First-principles data

Pd5In3 (Pbam)
functional: PBE
magnetization M: 0.00 μ_B/atom